DFT results

With r2SCAN+U, we obtain for Cu2Fe5(PO4)6 (P-1) an elastic stiffness C24 of 13.4 GPa, an elastic stiffness C25 of -9.5 GPa, an elastic stiffness C26 of 0.8 GPa, an elastic stiffness C34 of -4.0 GPa, an elastic stiffness C35 of -10.1 GPa and an elastic stiffness C36 of 3.0 GPa.
With DFT-r2SCAN, we obtain for Co8 N1 (No. 225) a DOS(E<sub>F</sub>) of 0.77 per eV per atom.